DFT results

formula, space group, system, theory, remark, formation energy [eV per atom]
monoclinic CsTlCu₂Ti₂Se₆, "Pm, monoclinic", -, PET-OMAD-S (machine-learned potential), -, -0.86
cubic Mg₇CdSi₄, "P4̄3m, cubic", -, HSE06 hybrid DFT, doubtful: it includes the strain energy of another functional's geometry, -0.14
α-Nb₃Br₈, -, "2D sheet, 1 layer thick", DFT-LDA, doubtful: it includes the strain energy of another functional's geometry, -1.26
rhombohedral LiLuTe₂, "R3̄m, rhombohedral", -, PET-OMAD-S (machine-learned potential), -, -1.09
LaP2, Cc, -, HSE06 hybrid DFT, doubtful: it includes the strain energy of another functional's geometry, -1.25
rhombohedral InGa₄NAs₄, "R3m, rhombohedral", -, PET-MAD-S 1.6 (machine-learned potential), -, -0.34
monoclinic Al₅PSbAs₃, "Cm, monoclinic", -, DFT (PBEsol), -, -0.38
In₃GaTe₃Se, -, 2D sheet, vdW-DF-cx, doubtful: it includes the strain energy of another functional's geometry, -0.22
monoclinic BaSrCaAg₃O₆, "Cm, monoclinic", -, DFT (PBEsol), -, -1.52
cubic BaSrZnSeO₆, "F4̄3m, cubic", -, DFT (PBEsol), -, -1.84
orthorhombic CaLa₅Au₆, "Immm, orthorhombic", -, optB88-vdW, doubtful: it includes the strain energy of another functional's geometry, -0.79
monoclinic Ni₃Sb₂As₂, "P2₁/c, monoclinic", -, DFT-LDA, doubtful: it includes the strain energy of another functional's geometry, -0.27
orthorhombic Zr₂TiN, "Immm, orthorhombic", -, DFT-LDA, doubtful: it includes the strain energy of another functional's geometry, -1.17
monoclinic Pd₂SeS₃, "P2₁, monoclinic", -, r2SCAN meta-GGA, -, -0.35
Mg2Zn3Ga4, Fmmm, -, PET-OMAD-S (machine-learned potential), -, -0.06
tetragonal YLu₅Ru₄Ni₂, "I4/mmm, tetragonal", -, vdW-DF2, doubtful: it includes the strain energy of another functional's geometry, -0.51
tetragonal WPt₄, "I4/m, tetragonal", -, optB86b-vdW, doubtful: it includes the strain energy of another functional's geometry, -0.28
monoclinic Ag₅Te₂S, "C2/c, monoclinic", -, r2SCAN meta-GGA, -, -0.03
orthorhombic Ba₃Sr₅Ca₂Zn₂, "Imm2, orthorhombic", -, MS-B86bl, doubtful: it includes the strain energy of another functional's geometry, -0.03
Nb4W3, Cm, -, PET-OMAD-S (machine-learned potential), -, -0.02
rhombohedral Ta₄Co₃IrGe₄, "R3m, rhombohedral", -, optPBE-vdW, doubtful: it includes the strain energy of another functional's geometry, -0.14
tetragonal Ru₈GeSi₇, "P4/mmm, tetragonal", -, DFT (PBEsol), -, -0.66
rhombohedral Cu₄GaTe₅, "R3m, rhombohedral", -, r2SCAN meta-GGA, -, -0.15
monoclinic Cu₄Si₂SeS₅, "Cm, monoclinic", -, N12, doubtful: it includes the strain energy of another functional's geometry, -0.40
orthorhombic PtAgGa₂, "Pmc2₁, orthorhombic", -, r2SCAN+SOC, doubtful: it includes the strain energy of another functional's geometry, -0.34
Cu11Al, P-62m, -, HSE06 hybrid DFT, doubtful: it includes the strain energy of another functional's geometry, -0.05
hexagonal ZrCuAl, "P6̄m2, hexagonal", -, r2SCAN+SOC, -, -0.43
ZrTiN, Pmmn, -, PET-OMAD-S (machine-learned potential), -, -1.39
rhombohedral LaIrAl₂, "R3m, rhombohedral", -, vdW-DF3-opt2, doubtful: it includes the strain energy of another functional's geometry, -0.70
Ca2Au3Bi, P6/mmm, -, PET-OMAD-S (machine-learned potential), -, -0.62
orthorhombic NiPt₂AgCu₄, "Pmm2, orthorhombic", -, r2SCAN meta-GGA, -, -0.03
monoclinic VPt₂S₄Te₂, "C2/m, monoclinic", "2D sheet, 1 layer thick", MACE-MPA-0 (machine-learned potential), doubtful: it includes the strain energy of another functional's geometry, -0.36